Simulation summary

ωB97M-V//ωB97X-D3(BJ) gives the gas-phase reaction HfCp2Cl2 + SiH3NHSiH3 → Hf(N(SiH3)2)Cp2Cl + HCl (second reactant: a molecular model of an imide bridge; surface modeled: silicon nitride) (remark: not checked against measurements) a ΔH_rxn at 298 K of 79.5 kJ/mol, a Gibbs free energy of reaction at 100 °C and 1 bar of 98.0 kJ/mol, a Gibbs free energy of reaction at 200 °C and 1 bar of 102.7 kJ/mol, a Gibbs free energy of reaction at 300 °C and 1 bar of 107.2 kJ/mol and a Gibbs free energy of reaction at 400 °C and 1 bar of 111.6 kJ/mol.
LAK on r²SCAN geometries gives a Zn atom (neighbours O at 1.88, 1.90, 1.94 and 2.22 Å; H at 1.85 Å; nearest metal Zn at 2.88 Å; 1.85 Å from the defect) at interstitial H (charge 0; as H on metal; nearest metals Zn at 1.8 Å, Zn at 1.8 Å, In at 3.6 Å, In at 3.6 Å and Zn at 3.6 Å) in amorphous oxide of In and Zn in the atomic ratio 1:1 (remark: a learned potential made the glass; this form is never the stable one in HSE06) a site-projected s spin magnetisation (PAW sphere) of -0.010 electrons, a p contribution to the atom's net spin in its projector augmented-wave (PAW) sphere of 0.000 electrons and a d-orbital spin population in the atom's PAW sphere of 0.065 electrons.
r²SCAN ΔSCF on r²SCAN+rVV10 geometries gives a surface Si atom (bonded to 2 Si and 4 Ti, and to C of the adsorbate; level with the adsorbate-free surface's top heavy atom) beside intact adsorbed pyridine on bare C54-TiSi2(001) (coverage 0.64 per nm²) (remark: its lab check passed, but had no case like this; the thin slab distorts; the surface is metastable, as it has a lower form) a binding energy of the Si 2p3/2 photoemission line (zero at the Fermi level, calibrated using one measured line) of 99.27 eV, a XPS chemical shift of Si 2p3/2 from the substrate component of 0.30 eV, an initial-state contribution to the Si 2p3/2 core-level shift relative to the substrate peak of 0.27 eV and a relaxation contribution to the Si 2p3/2 chemical shift with respect to the substrate peak of 0.03 eV.
scalar-relativistic ωB97M-V gives an isolated pair of neutral K and Cr atoms (lowest electronic state found, relative to the separate atoms) (remark: not checked against measurements) an E_int at R = 0.5 Å of 910.1 eV, an E_int at R = 0.6 Å of 533.1 eV, an E_int at R = 0.7 Å of 306.0 eV, an E_int at R = 0.8 Å of 179.8 eV, an E_int at R = 0.9 Å of 114.1 eV and an E_int at R = 1 Å of 76.38 eV.
r2SCAN gives an O atom (bonded to 2 In and 2 Zn; 3.83 Å from the defect) at interstitial H (charge +1; as a hydroxyl; nearest metals Zn at 2.3 Å, In at 2.6 Å, In at 2.7 Å, In at 2.8 Å and In at 2.9 Å) in amorphous indium gallium zinc oxide with an atomic ratio of In:Ga:Zn = 5:1:3 (remark: not checked against measurements; a learned potential made the glass; without the cell's charged background, about 0.2 eV higher per unit of positive charge; with the core hole its sign may differ) an initial-state chemical shift of the O 1s binding energy from its mean in the defect-free film of 0.20 eV and an O 1s BE shift (initial state only, same atom, defective minus pristine) of -0.07 eV.
r2SCAN predicts that MnP-type RhSi(010) with one adsorbed F atom per cell (142 Å² surface cell) (remark: not checked against measurements) has a fraction of reflected electrons with conserved in-plane wavevector of 0.95 and an interband reflection fraction for electrons of 0.31.
RPBE ΔSCF on r²SCAN+rVV10 geometries predicts that a C atom (in C13H17HfO; bonded to H, 2 C and Hf, and to Ru of the surface; one of 2 alike) of reacted Hf(MeCp)2Me(OMe) (split into C13H17HfO (on Ru) and CH3 (on Ru)) on bare Ru(0001) (coverage 0.63 per nm²) (remark: its lab check passed, but had no case like this; other products may be lower) has a binding energy of the C 1s photoemission line (zero at the Fermi level, calibrated using one measured line) of 284.47 eV.
r²SCAN+rVV10 with PBEsol's Born charges and ε∞ predicts that the perovskite polymorph of SrTiO₃ (monodomain R3c phase under (111) epitaxial strain of 0%, referred to pseudocubic axes a ≤ b ≤ c, fixed-strain response at 0 K) (remark: this method missed its lab check; functionals disagree on whether it's polar; seems to include a switch that may be irreversible; the cell is polar, so this may be a frozen ferroelectric's response; its symmetry isn't settled; r2SCAN+rVV10 missed a lab check of how strain shifts anatase's soft mode; omits the quantum motion that keeps real SrTiO3 non-polar) has an induced polarization along the film normal at E = 1 MV/cm (softer bias polarity) of 40.67 μC/cm² and an ESD (1 MV/cm, field normal to film, softer sense) of 5.20 J/cm³.
r²SCAN+rVV10 gives one H2 molecule in amorphous-phase HfSiO₄ (guest stationary in the most stable position of one cell, its centre 2.69 Å from the nearest atom of the empty glass, nearest guest–host pair H–O at 2.36 Å) (remark: a learned potential made the glass) a highest harmonic frequency of the guest (host atoms fixed) of 4380 cm^-1, a 2nd highest harmonic frequency of the guest (host atoms fixed) of 380 cm^-1, a 3rd highest harmonic vibrational wavenumber of the guest in the rigid glass of 280 cm^-1, a 4th highest harmonic frequency of the guest (host atoms fixed) of 230 cm^-1, a 5th highest harmonic frequency of the guest (host atoms fixed) of 190 cm^-1 and a 6th highest harmonic frequency of the guest (host atoms fixed) of 150 cm^-1.
rev-vdW-DF2//r²SCAN+rVV10 predicts that the reaction O-H* + Ru(PhEt)(Et-chd) → O-Ru(PhEt)(Et-chd·H)* (Ru(PhEt)(Et-chd) = (1-ethyl-1,4-cyclohexadiene)(ethylbenzene)ruthenium) at a full inhibitor layer of trimethoxy(propyl)silane (bound by Si(nPr)(OMe)3 + H* → SiC5H13O2* + CH4O; 2.8 per nm²), less one molecule per cell, on amorphous SiO2 with 4.1 OH per nm² (1.45 nm² cell) (remark: not checked against measurements; one patch of a glass that a learned potential made; the slab has a lower form) has a final-state energy with products adsorbed, relative to reactants at infinite separation of 0.23 eV.
r²SCAN+rVV10 predicts that a surface N atom (bonded to 4 Ga; 2.6 Å below the surface's top heavy atom; one of 6 alike) of GaN(101̄0) with one OH adsorbed at each top-layer Ga site and one H at each top-layer N site has a minimum N–Ga bond length of 1.93 Å and a max. N-Ga bond distance of 1.95 Å.
ωB97M-V/SMD//B3LYP-D4 predicts that the aqueous cleavage of the In-N bond of InCl2(H2O)-NH2 (a cluster model of InN) by HBr (3 further explicit waters, etchant at 1 mol/L, its parts already together, a path on which the metal first binds the new group) (remark: this method missed its lab check; includes the metal's uptake of water; the metal may hold too few waters) has an electronic energy of the reactant complex relative to the isolated reactants of -122.7 kJ/mol, an electronic energy change from separated reactants to the intermediate in which the metal has gained a ligand other than water and the bond is still intact of -129.6 kJ/mol, a TS2 electronic energy (In-N bond breaks, vs. free reactants) of -75.9 kJ/mol and a relative electronic energy of the product complex (separated reactants set to zero) of -109.2 kJ/mol.
ωB97X-D3(BJ) gives gaseous OsO3F2⁺ (doublet, cation of: difluorotrioxoosmium) a Hirshfeld charge on Os of 1.13 e, a lowest O Hirshfeld atomic charge of -0.01 e, a highest q_Hirshfeld among the O atoms of 0.03 e, a lowest F Hirshfeld atomic charge of -0.09 e, a highest q_Hirshfeld among the F atoms of -0.07 e and a Hirshfeld atomic spin population of osmium of -0.23.
r2SCAN gives LuAg₄ (space group No. 87) (r2SCAN-relaxed structure) a ρλ along the a axis at constant λ of 16.5 ×10⁻¹⁶ Ω m², a ρλ along the c axis at constant λ of 14.3 ×10⁻¹⁶ Ω m² and a ρλ product (constant mean free path, from the direction-averaged conductivity) of 15.7 ×10⁻¹⁶ Ω m².
r2SCAN gives a Ga atom (with a share of the trapped electrons; neighbours O at 1.94, 1.95 and 1.97 Å; nearest metal Zn at 2.44 Å; 1.47 Å from the defect) at an O vacancy holding one H (charge -1; as H on metal; the missing O was bonded to 3 In and 1 Ga; nearest metals Ga at 1.5 Å, Zn at 1.9 Å, Ga at 2.2 Å, Zn at 3.2 Å and Ga at 3.3 Å) in amorphous InGaZnO4 (remark: a learned potential made the glass; metals trap two of the electrons, and in HSE06 such forms are almost never as stable as charge +1) a Δn_s in the atomic sphere relative to the same atom without the defect of 0.11.
r²SCAN + spin-orbit coupling + Boltzmann transport with a constant mean free path predicts that antiperovskite Sc₃TlC (r2SCAN-relaxed structure) (remark: the same calculation in r2SCAN missed its lab check; its Fermi surface is small, so slight doping could change this greatly) has an ordinary R_H at 295 K (low-field limit, negative if electron-like) of -123 ×10⁻¹⁰ m³/C.
r²SCAN+rVV10 predicts that a C atom (bonded to 3 H and C; one of 2 alike) of intact adsorbed acetylacetone (enol) on bare, unpassivated (100) MgO (adsorption density 0.71 nm⁻²) (remark: at best metastable, as a reacted form is lower) has a minimum C–H bond length of 1.09 Å, a max. C-H bond distance of 1.10 Å, a d(C–C) of 1.49 Å and a height above the topmost non-hydrogen atom of the adsorbate-free surface of 3.4 Å.
r²SCAN with HSE06 band edges gives interstitial Si in gallium monoarsenide (GaAs) (under the most favourable growth conditions for the dopant, Δμ_Si = 0 eV relative to the elemental phase) (remark: a lower state may be missing; the guest may have taken a host atom's site; not checked against measurements) a defect formation energy ΔH_D,q (q = 0, E_F = E_V) of 4.48 eV.
DD-r²SCAN predicts that interstitial H next to interstitial H in zinc monoselenide (ZnSe) (charge-state-specific ground-state geometry) (remark: not checked against measurements) has a relaxation volume ΔV_rel of the 0 charge state of 6.6 Å^3, a minimum dE_f/dε over defect orientations for biaxial tensile strain in the (001) plane, charge state 0 of -29 meV/%, a max. slope of formation energy vs. (001) biaxial tensile strain across orientational variants of the defect, charge 0 of -19 meV/%, a dE_f/dε for uniaxial stress ∥ [110] (ε > 0 in tension, q = 0, min. over orientations) of -15 meV/% and a rate of change of the formation energy with uniaxial-stress tensile strain along [110], q = 0, highest value over orientations of -10 meV/%.
r²SCAN-D4//ωB97X-D3(BJ) predicts that Cl atom loss from gaseous AlFCl to form AlF (remark: not checked against measurements) has a BDE at 0 K of 3.23 eV.
r²SCAN+rVV10 predicts that a single Al adatom on substrate-free graphene with a Stone-Wales defect (remark: not checked against measurements) has a penetration barrier through the sheet from the landing site of 4.12 eV.
B2GP-PLYP-D3(BJ)//ωB97X-D3(BJ) gives the gas-phase dissociative electron attachment e⁻ + Mo(vinyl)F5 → Mo(vinyl)F4 + F⁻ (remark: not checked against measurements) a 0 K thermochemical threshold energy of -0.26 eV.
r²SCAN+rVV10 gives initially bare amorphous HfO2, after adsorbing 15.1 HCl per nm² (1.20 nm² cell) (remark: a rebuilt layer, which a real surface needn't reach; one patch of a glass that a learned potential made) a mean Bader charge before the modification, lifted surface Hf bonded to 5 Cl of the added atoms of 2.66 e, a mean Bader charge after the modification, lifted surface Hf bonded to 5 Cl of the added atoms of 2.55 e, a mean intact Hf–O back-bond length prior to modification for a raised surface Hf atom that binds 5 added Cl of 2.071 Å and an average length of the intact Hf–O back bonds after surface modification (lifted surface Hf bonded to 5 added Cl) of 2.138 Å.
B2GP-PLYP-D3(BJ)//ωB97X-D3(BJ) gives the reaction Ti(NH₂)₃(g) + e⁻ → Ti(NH₂)₂⁺(g) + NH₂(g) + 2e⁻ (remark: not checked against measurements) a 0 K thermochemical threshold energy of 10.43 eV.